Computed values

N1 Sc1 (Fm-3m), pure shear stress on the (110) plane in the [1-10] direction / PBEsol (remark: past the first instability in r2SCAN) / τ_true at shear strain γ = 7% 10.6 GPa / τ_true at shear strain γ = 10.5% 15.1 GPa / τ_true at shear strain γ = 14% 18.6 GPa / τ_true at shear strain γ = 17.5% 21.1 GPa / τ_true at shear strain γ = 21% 22.8 GPa / τ_true at shear strain γ = 24.5% 23.5 GPa
polar Pca2₁ phase of ZrO2 with 12.5 cat.% Ti, +2% biaxial strain relative to the polar phase's (001) plane, lowest-energy orientation for this phase, one Zr28Ti4O64 SQS cell / HSE06 on r²SCAN+rVV10 geometries (remark: not checked against measurements) / highest occupied level relative to that of the polar Pca2_1 film, aligned at the anions 0.01 eV / ΔE_C relative to the polar Pca21 film (aligned at the anions) -0.01 eV
SiH3SiH2SiH2 adsorbed at Ni/Si-terminated NiSi(111) with 1.3 nm⁻² of pre-adsorbed iPr-amd, 1.54 nm² cell, iPr-amd: N,N'-diisopropylacetamidinate / RPBE//rev-vdW-DF2 (remark: the same calculation in rev-vdW-DF2 missed its lab check on clean surfaces; the clean surface's cell may differ in width) / adsorption energy relative to that on the clean surface (positive = destabilized) 0.94 eV
reaction Ir(C2H4)2(acac)* → Ir(C2H4)(acac)* + C2H4* on Ir(211) precovered with 7.7 CO per nm², 1.82 nm² cell, acac: acetylacetonate / harmonic transition-state theory on r²SCAN+rVV10//rev-vdW-DF2 (remark: the same calculation in rev-vdW-DF2 missed its lab check on clean surfaces' barriers; DFT didn't follow the whole path; may be too fast, as any rise to the separated fragments isn't counted) / base-10 logarithm of the forward reaction rate constant in s⁻¹ at 200 °C 0.7 / base-10 logarithm of the forward reaction rate constant in s⁻¹ at 300 °C 2.9 / base-10 logarithm of the forward reaction rate constant in s⁻¹ at 400 °C 4.4 / log10 of the reactive uptake coefficient at 300 °C, excluding site blocking by the layer -4.7